First-principles data

Q: What does rev-vdW-DF2 give for the reaction cyclo[CH(SiI)CHCHCHCH]* → cyclo[CH(Si)CHCHCHCH]* + I* on Si-terminated Mo3Si(110)?
A: The transition-state I–Si bond length for the bond being broken is 2.96 angstrom, the modulus of the imaginary harmonic frequency of the transition structure on a rigid slab is 78 cm^-1, the net QTAIM charge on the adsorbate in the transition state is -0.26 e and the change in forward activation energy on including zero-point energy is 0.03 eV.